Calculated properties

Crystal, Case, Method, Remark, Interlayer spacing between the facing atomic planes [Å], Electrostatic potential step (vacuum above minus below) [mV], Interlayer shear mode of rigid layers [cm-1], Interlayer breathing mode of rigid layers [cm-1], Electron transfer from the lower layer to the upper [×10¹² cm⁻²]
bilayer of GaSe-type GaInSe2 (Se-Ga-In-Se from the bottom) on ZrSe2 in AbC AccA stacking, "stacking notation starts at the bottom, capitals mark anions, common in-plane lattice imposed on the layers", r2SCAN+rVV10, not checked against measurements, 3.174, -239.0, 14.2, 28.0, -1.54